Computed values

We ran GGA-PBEsol on zinc metasilicate (ZnSiO3) (space group Amm2, #38) (remark: doubtful) and found that its harmonic mean of the directional hole effective masses is 1.817 m_e.
When the (001) surface of Ca2Ag3In2 (space group C2/m) (6.5 Å film) is calculated with GGA-PBEsol, the calculated band-gap energy is 0.00 eV.